First-principles data

With r²SCAN+rVV10, we obtain for Ag1 Ba4 Te3 (Pmmm) a number of electrons in occupied 5p states per Te atom of 5.4 and a mean energy of the filled tellurium 5p states measured from the Fermi level of -3.11 eV.
With r²SCAN+rVV10, we obtain for C₁₅H₁₃ClN₄O (P1̄) an average volume per atom of 9.9 A^3/atom.
With r²SCAN+rVV10, we obtain for C₁₁H₈CdClN₃S (P1̄) an elastic constant C44 of 8.1 GPa, an elastic constant C55 of 4.1 GPa, an elastic constant C66 of 11.0 GPa, an elastic constant C14 of 1.6 GPa, an elastic constant C15 of 0.9 GPa and an elastic constant C16 of -1.6 GPa.
With HSE06 hybrid DFT, we obtain for Ag1 O24 P6 Sn4 (P1̄) a computed minimum direct band gap of 1.27 eV and a computed Eg^SOC of 1.20 eV.